{"formula": "MgAl2S4 on WSi2N4", "xc": "r²SCAN+rVV10 with HSE06 band edges", "remark": "this method failed a lab check: barrier for holes", "hole barrier from WSi2N4 into MgAl2S4 [eV]": 0.268}
{"formula": "bilayer with GaS on top of ZrNI", "xc": "r²SCAN+rVV10 with HSE06 band edges", "remark": "this method failed a lab check: barrier for holes", "hole barrier from ZrNI into GaS [eV]": 1.45}
{"formula": "bilayer with SnS on top of MoTe2", "xc": "r²SCAN+rVV10 with HSE06 band edges", "remark": "this method failed a lab check: barrier for holes", "hole barrier from MoTe2 into SnS [eV]": 0.0172}
{"formula": "bilayer with phosphorene on top of MoS2", "xc": "r²SCAN+rVV10 with HSE06 band edges", "remark": "this method failed a lab check: barrier for holes", "hole barrier from MoS2 into phosphorene [eV]": -0.821}